DFT results

1. monoclinic ZrO2 (001) (P2_1/c, monoclinic), 10.6 Å thin film: DFT-PBE surface energy 1.20 J/m²; vs measured: ZrO2 (monoclinic, P21/c): mean surface energy 2.9 J/m² (surface enthalpy, hydrated surface, averaged over facets, calorimetry on nanoparticles)
2. Nb2Mo2Se5S (Pm, monoclinic): GFN1-xTB (tight binding) bulk modulus 65 GPa
3. TiNiSi (P4/nmm), (100) surface, 5.4 Å film: DFT-PBE mean distance to the nearest neighbour 2.391 Å, distance between the film's outermost nuclei 3.794 Å, shortest distance between two atoms 2.299 Å
4. Mg6SeS5 (P31m, trigonal): PET-MAD-S 1.6 (machine-learned potential) shear modulus (Hill average) 19.34 GPa, Young's modulus (Hill average) 52.00 GPa, highest zone-centre vibration of the computed cell 346.9 cm⁻¹, energy of mixing from MgSe and MgS in the P63mc structure 1.744 meV/atom, Poisson's ratio (Hill average) 0.345, longitudinal speed of sound in a polycrystal 5.970 km/s